Computed values

Formula	Symmetry	Case	Theory	Remark	Isotropic ²⁷Al hyperfine coupling a [MHz]	Axial ²⁷Al hyperfine coupling b (A∥ = a + 2b) [MHz]
sapphire (Al2O3)	-	pair made of substitutional Si on the Al site and substitutional N on the O site, charge +1, spin 1/2, about C1 symmetry, nucleus: Al with 5 O at 1.82 to 1.99 Å and 1 N at 2.16 Å, 2.16 Å from the atom with the most spin	r2SCAN on HSE06 geometries	the isotropic part lacks core polarization	0.70	3.33
Si2N2O	Cmc21	pair made of substitutional F on the O site and substitutional Al on the Si site, charge -1, spin 1/2, about C1 symmetry, nucleus: Al with 3 N at 1.83 to 1.87 Å and 1 F at 1.84 Å, part of the defect, 2.86 Å from the atom with the most spin	PBEsol on HSE06 geometries	this charge is never the stable one; the isotropic part lacks core polarization	72.2	8.24